Calculated properties

* Y3Sc4Ir4 (space group Immm): r2SCAN meta-GGA volume-normalised absorption cross-section of a small spherical particle in water over 400–700 nm 14 μm²/μm³, volume-normalised absorption cross-section of a small spherical particle in water over 700–1350 nm 5.3 μm²/μm³
* C4H10Hg2O6P2 (space group P21/c): r²SCAN+rVV10 C11 42.5 GPa, C12 32.8 GPa, C13 31.7 GPa, C22 61.8 GPa, C23 33.2 GPa, C33 55.1 GPa
* Mn5Si (space group C2/m): r2SCAN meta-GGA ρλ product along the least favorable axis 21.3 ×10⁻¹⁶ Ω m², current spin polarisation P -14 %
* Y3Ru3Zn8 (space group Immm): r2SCAN meta-GGA avg. Bader charge (Y) 1.66 e, avg. Bader charge (Ru) -0.65 e, avg. Bader charge (Zn) -0.38 e
* β-Mg2V2O7: r2SCAN meta-GGA VB1–VB2 splitting 0.01 eV
* Pd8Si2Te (space group C2/m): r2SCAN meta-GGA C46 2.6 GPa
* Pd8GeBi2 (space group C2/m): r2SCAN meta-GGA Fermi-level density of states g(E_F) in the presence of SOC 0.35 per eV per atom
* Y2Ga2Ge (space group C2/m): r2SCAN meta-GGA Ge 4s electron count per atom (filled states) 1.2, occupied Ge 4s band center relative to the Fermi level -9.34 eV, Ge 4p electron count per atom (filled states) 2.9, occupied Ge 4p band center relative to the Fermi level -3.34 eV
* Zr8Pd3Au (space group P4/mmm): r2SCAN meta-GGA g(E_F) 0.58 per eV per atom
* Cs3VO3Se (space group P21/m): r²SCAN+rVV10 m*_DOS (electrons) 5.7 m_0, conduction band effective density of states N_c at 300 K 3.5e+20 per cm³, energy separation to the next conduction band 0.00 eV, effective mass of holes 8.5 m_0, hole DOS effective mass 7.3 m_0, effective density of states in the valence band at 300 K 4.9e+20 per cm³
* C14H14BrF3O2 (space group P-1): r²SCAN+rVV10 shifted to the HSE06 gap direct absorption edge (α = 1 μm⁻¹) 5.05 eV, computed offset of the absorption onset above the band gap 0.27 eV, direct absorption edge (α = 10 μm⁻¹) 5.31 eV, coefficient of direct absorption for 589 nm light 0.00 per μm, theoretical maximum power conversion efficiency of a 0.5 μm thick solar cell from direct absorption 0.0 %
* Sr2MgPd3Sb4 (space group P-4m2): r2SCAN meta-GGA volume-normalised absorption cross-section of a small spherical particle in water over 400–700 nm 19 μm²/μm³, volume-normalised absorption cross-section of a small spherical particle in water over 700–1350 nm 11 μm²/μm³
* Nd2B8O15 (space group P2/c): r2SCAN meta-GGA G-modulus 125 GPa, modulus of elasticity in tension 309 GPa, Poisson ratio 0.24, crystallographic density D_x 4.80 g/cc, bulk modulus 195 GPa, universal anisotropy index (5G_V/G_R + K_V/K_R − 6) 0.37
* La4GeTeS2 (space group P2/m): r²SCAN+rVV10 ħω_p 3.24 eV, RMS Fermi velocity 5.40 ×10⁵ m/s, ρ_0λ product 26.7 ×10⁻¹⁶ Ω m², plasma frequency along the direction where it is lowest 2.91 eV, plasma frequency along the direction where it is highest 3.63 eV, ρ_0λ along the best axis 22.4 ×10⁻¹⁶ Ω m²
* CoC6O2N6H8 (space group C2/m): r²SCAN+rVV10 shortest O–H bond length 0.98 Å, shortest C–H bond length 1.09 Å, shortest C–N bond length 1.16 Å, shortest Co–O bond length 2.04 Å
* Ba2PdZn3Ge4 (space group P-4m2): r2SCAN meta-GGA magnitude of e²qQ/h at the Pd site 27.9 MHz, frequency of the uppermost Pd NQR line 8.38 MHz
* Sc2ZrNi9 (space group R-3m): r2SCAN meta-GGA magnetisation μ_0M 0.10 T, DOS spin polarization at E_F -47 %
* Ti6GeBi2 (space group P-62m): r2SCAN meta-GGA atomic volume 18.8 Å^3/atom
* HfZrCS (space group P-3m1): r2SCAN meta-GGA Fermi-level density of states g(E_F) in the presence of SOC 0.16 per eV per atom, E_coh with spin-orbit coupling 7.06 eV per atom
* LiBiF6 (space group R-3): r²SCAN shifted to the HSE06 gap direct absorption edge (α = 1 μm⁻¹) 5.34 eV, computed offset of the absorption onset above the band gap 0.17 eV, direct absorption edge (α = 10 μm⁻¹) 5.51 eV, coefficient of direct absorption for 589 nm light 0.00 per μm, theoretical maximum power conversion efficiency of a 0.5 μm thick solar cell from direct absorption 0.0 %
* La2Pd4Sn3Sb (space group P-4m2): r2SCAN meta-GGA Sb 5p electron count per atom (filled states) 3.4, occupied Sb 5p band center relative to the Fermi level -3.69 eV
* CsRb2Mn3Cl9 (space group R-3m): r²SCAN+U+rVV10 Cs 5p electron count per atom (filled states) 6.0, occupied Cs 5p band centre relative to the VBM -6.69 eV, Rb 4p electron count per atom (filled states) 6.0, occupied Rb 4p band centre relative to the VBM -9.54 eV, Mn 3d electron count per atom (filled states) 5.2, occupied Mn 3d band centre relative to the VBM -2.78 eV
* Sc3MoRu4 (space group P4/mmm): r2SCAN meta-GGA atomic volume 15.9 Å^3/atom
* TiV2Cu (space group P4mm): r2SCAN meta-GGA maximum spin moment within an atomic sphere 1.74 μ_B